Crystal; Symmetry; Case; Method; Remark; Result
orthorhombic zirconium pyrophosphate (ZrP2O7); Pnnm, no. 58; As(P) defect, 1 in 8; rev-vdW-DF2; -; "calculated max. energy gap near EF 4.270 eV; calculated electronic gap between occupied and empty levels 4.270 eV"
triclinic Ge2Si13As; P1, no. 1; close pair; PET-OMAD-S (machine-learned potential); -; pair binding energy (negative = bound) 0.467 eV
orthorhombic Co3Ni3Cu10 intermetallic; Cmmm, no. 65; -; PET-OMat-S (machine-learned potential); -; "G_VRH 57.82 GPa; E_VRH 154.8 GPa; maximum phonon frequency at Γ (simulation cell) 267.8 cm⁻¹; energy of mixing ΔE_mix (reference states: Ni3Cu5 and Co3Cu5, both in space group Fmmm) 28.81 meV/atom; polycrystalline Poisson's ratio ν (Hill average) 0.338; isotropic aggregate VP 5.137 km s⁻¹"
Zr2Zn3; Fdd2; -; PET-OMat-S (machine-learned potential); -; minimum optical phonon frequency ω_min at the Γ point (imaginary modes negative) 83.39 cm⁻¹
KNaO; Cmmm; -; LMBJ; -; calculated bandgap 4.9 eV
orthorhombic Co8InGaAl6 intermetallic; Fmmm, no. 69; -; AM05; -; density of electronic states g(E) within roughly 0.4 eV on either side of the Fermi level 0.568 states/eV per atom
monoclinic sodium manganese titanium sulfide Na2MnTiS4; P2/m, no. 10; Fe(Mn) defect, 1 in 4; PBEsol; -; "density of electronic states g(E) within roughly 0.4 eV on either side of the Fermi level 0.473 states/eV per atom; maximum site-projected spin moment 3.752 μ_B"
monoclinic Mo4S3Se2Te3; Pm, no. 6; neutral S(Te) defect (site 3 of 3), 24-atom cell, from the pure elements; TM; doubtful: it includes the strain energy of another functional's geometry; formation energy -0.8 eV
LaIrAl2; Cmcm; (001) surface, 3.7 Å film; vdW-DF-C09; -; density of electronic states g(E) within roughly 0.2 eV on either side of the Fermi level 0.968 states/eV per atom
tetragonal Ag8Al intermetallic; I4/mmm, no. 139; -; r2SCAN; -; E_form 0.0 eV atom⁻¹
(11-20) rhombohedral calcium mercury iodide CaHgI2 surface; R-3m, no. 166; 11.0 Å film; N12; doubtful: it includes the strain energy of another functional's geometry; surface energy 0.1 J/m²
hexagonal YbZnPb intermetallic; P63mc, no. 186; (10-10) surface plane, 16.3 Å film; r²SCAN+rVV10; doubtful: it includes the strain energy of another functional's geometry; surface energy 1.2 J/m²
monoclinic NiPdPt2Sn2 intermetallic; Pm, no. 6; -; r2SCAN; -; "D_calc 13.08 g cm⁻³; mean nearest-neighbor separation 2.621 Å; average distance from Pd to its 11 nearest neighbors 2.894 Å; average distance from Ni to its 11 nearest neighbors 2.852 Å"
Cs2CaClI3; Immm; -; HISS; -; calculated minimum direct band gap 5.490 eV
orthorhombic ZrPt6Zn5 intermetallic; Cmmm, no. 65; (010) surface plane, 6.0 Å film; r2SCAN; -; density of electronic states g(E) within roughly 0.2 eV on either side of the Fermi level 0.521 states/eV per atom
orthorhombic calcium peroxide (CaO2); Immm, no. 71; (001) surface plane, 11.4 Å film; HSE06; -; calculated bandgap 4.0 eV